DFT results

O-modified Cl:Si0.5Ge0.5(100)-(2×1) (1.6 O adsorbed per nm², initially one Cl per dimer atom), 1.23 nm² surface cell
functional: r²SCAN+rVV10
remark: a rebuilt layer, which a real surface needn't reach; one random arrangement of the alloy; this method missed its lab check on level shifts
change in the vacuum level from the unmodified surface, with potentials aligned deep in the slab: 0.03 eV

Si(100)-(2×1), with one H on each dimer atom, after replacing 1.7 H per nm² by I, 1.18 nm² cell
functional: RPBE//r²SCAN+rVV10
remark: r2SCAN+rVV10 missed its lab check on level shifts
change in the vacuum level from the unmodified surface, with potentials aligned deep in the slab: 0.32 eV

F-substituted α-Al2O3(0001) (initially bare, 7.3 O replaced per nm², 2 F per replaced O), 1.37 nm² surface cell
functional: r²SCAN+rVV10
remark: a rebuilt layer, which a real surface needn't reach
change in the vacuum level from the unmodified surface, with potentials aligned deep in the slab: 2.69 eV

hydroxylated monoclinic HfO2(-111), with 2.3 terminal OH and 2.3 bridging OH per nm², after replacing 4.6 OH per nm² by F, 1.31 nm² cell
functional: HSE06//r²SCAN+rVV10
change in the vacuum level from the unmodified surface, with potentials aligned deep in the slab: 0.34 eV

initially bare bixbyite In2O3(111) surface at hydrogen coverage of 2.3 atoms nm⁻², 1.78 nm² surface cell
functional: RPBE//r²SCAN+rVV10
remark: electrons probably enter the slab's conduction band, so it's sensitive to the cell and method
change in the vacuum level from the unmodified surface, with potentials aligned deep in the slab: -0.78 eV

rearranged NH2- and NH-terminated amorphous Si3N4 surface at an adsorbed HF coverage of 3.4 nm⁻², 1.16 nm² surface cell
functional: r²SCAN+rVV10
remark: a rebuilt layer, which a real surface needn't reach; one patch of a glass that a learned potential made
change in the vacuum level from the unmodified surface, with potentials aligned deep in the slab: 0.24 eV

restructured, fluorinated β-Ga2O3(010) surface bearing terminal and bridging fluorine, after uptake of 0.7 HF molecules per nm², 1.37 nm² surface cell
functional: HSE06//r²SCAN+rVV10
remark: a rebuilt layer, which a real surface needn't reach
change in the vacuum level from the unmodified surface, with potentials aligned deep in the slab: -0.08 eV

hydroxylated anatase TiO2(001) surface bearing 4.7 terminal OH/nm², after 1.6 OH/nm² were substituted by Br, 1.28 nm² surface cell
functional: r²SCAN+rVV10
remark: a rebuilt layer, which a real surface needn't reach
change in the vacuum level from the unmodified surface, with potentials aligned deep in the slab: 0.23 eV

initially bare MgO(100), after replacing 0.7 O per nm² by 2 Br each, 1.41 nm² cell
functional: r²SCAN+rVV10
change in the vacuum level from the unmodified surface, with potentials aligned deep in the slab: 1.27 eV

clean p(2×2)-reconstructed Ge(100) surface with asymmetric (buckled) dimers after uptake of 6.3 O atoms/nm², 1.28 nm² surface cell
functional: rev-vdW-DF2//r²SCAN+rVV10
remark: a rebuilt layer, which a real surface needn't reach; r2SCAN+rVV10 missed its lab check on level shifts
change in the vacuum level from the unmodified surface, with potentials aligned deep in the slab: 0.46 eV

NH2/NH3-terminated AlN(0001) (3:1, one ligand on every top Al) after NH2-to-Br exchange at 9.0 sites/nm², 1.00 nm² surface cell
functional: RPBE//r²SCAN+rVV10
remark: a rebuilt layer, which a real surface needn't reach; the polar slab has an unscreened field
change in the vacuum level from the unmodified surface, with potentials aligned deep in the slab: 2.45 eV

w-ZnO(10-10) (wurtzite) following HF adsorption on the clean surface to θ = 0.7 nm⁻², 1.34 nm² surface cell
functional: RPBE//r²SCAN+rVV10
change in the vacuum level from the unmodified surface, with potentials aligned deep in the slab: 0.05 eV

α-quartz SiO2(0001) with 9.7 nm⁻² geminal silanols, after F substitution of 0.7 nm⁻² OH, 1.44 nm² surface cell
functional: HSE06//r²SCAN+rVV10
change in the vacuum level from the unmodified surface, with potentials aligned deep in the slab: 0.01 eV

La2O3 (0001) facet (hexagonal phase, hydroxylated with OH, rearranged) after an areal HCl uptake of 6.7 nm⁻², 1.20 nm² surface cell
functional: r²SCAN+rVV10
remark: a rebuilt layer, which a real surface needn't reach
change in the vacuum level from the unmodified surface, with potentials aligned deep in the slab: 1.67 eV

initially bare α-MoO3(010) slab carrying 7.0 adsorbed HF per nm², 1.29 nm² surface cell
functional: HSE06//r²SCAN+rVV10
remark: a rebuilt layer, which a real surface needn't reach; the slab may be too thin
change in the vacuum level from the unmodified surface, with potentials aligned deep in the slab: -0.50 eV

hydroxyl-terminated cubic bixbyite Y2O3(111) carrying 3.1 bridging OH groups per nm², after 3.1 OH groups per nm² were each replaced by one Cl, 1.94 nm² surface cell
functional: RPBE//r²SCAN+rVV10
change in the vacuum level from the unmodified surface, with potentials aligned deep in the slab: 1.72 eV